Q: What does r2SCAN+rVV10 give for the point defect Co_Ge in MgGeAs2 [I-42d] (1/10 substitution)?
A: The net spin moment of the cell is 3 μB and the largest spin moment on one atom is 2.033 μB.

Q: What does r2SCAN+D3(BJ) give for a two-dimensional (2D) nanosheet of Sn3Nb2S10 [C2/m] (1L nanosheet)?
A: The mean distance to the nearest neighbour is 2.469 Å, the height between the outermost atoms is 3.230 Å, the lattice constant a is 3.578 Å and the lattice constant b is 32.37 Å.

Q: What does DFT (PBEsol) give for the point defect Rb_Sr (6-fold site) in palmierite-type V2Sr3O8 (1/12 substitution)?
A: The net spin moment of the cell is 0.994 μB and the largest spin moment on one atom is 0.057 μB.

Q: What does DFT (PBEsol) give for NiCoTaSi3(11-20) [R3m] (thickness t = 7.7 Å)?
A: The work function is 4.59 eV.